Calculated properties

C30H28N4 in P-1, triclinic / r2SCAN+rVV10 / VB1–VB2 splitting 0.01 eV